Computed values

a single Cu adatom on the Cu_0.75Ge_0.25 surface alloy on Cu(100) (alloyed in the top layer only) was studied in transition-state theory on r²SCAN+rVV10 (remark: not checked against measurements; the added element's arrangement is assumed), where its k_hop per path along the easiest direction (T = 25 °C) equals 74 s⁻¹, its k_hop per path along the easiest direction (T = 100 °C) equals 11000 s⁻¹, its k_hop per path along the easiest direction (T = 250 °C) equals 3.1e+06 s⁻¹ and its k_hop per path along the easiest direction (T = 400 °C) equals 7.2e+07 s⁻¹. Within transition-state theory on r²SCAN+rVV10 with RPBE's prefactor, a lone Ir adatom on 3% biaxially compressed Co(0001) (remark: not checked against measurements; only a scale, as the barrier is under 3 kT) is found to have a k_hop per path along the easiest direction (T = 25 °C) of 1.4e+12 s⁻¹, a k_hop per path along the easiest direction (T = 100 °C) of 1.4e+12 s⁻¹, a k_hop per path along the easiest direction (T = 250 °C) of 1.5e+12 s⁻¹ and a k_hop per path along the easiest direction (T = 400 °C) of 1.6e+12 s⁻¹.